Simulation summary

Ba$_5$P$_4$ [Cmce], La substitutional on Ba (La$_\text{Ba}$) (14-fold site), 1 in every 20 substituted by DD-r²SCANH (remark: doubtful) → calculated widest gap near the Fermi level 0.748 eV
Sr2AlO3H [I4mm], neutral Al vacancy, 35-atom cell by DFT-r2SCAN → calculated widest gap near the Fermi level 3.692 eV, calculated gap between filled and empty levels 0.067 eV
TiRhGe, (11$\bar{2}$0) thin film, about 9 Å thick, orientation given in the ordered crystal's axes, with iridium in place of the outermost rhodium by BEEF-vdW → density of states within about 0.2 eV of the Fermi level 0.801 states/eV per atom
BaCuAg2In [I4mm] by DFT-r2SCAN → density of states within about 0.4 eV of the Fermi level 0.479 states/eV per atom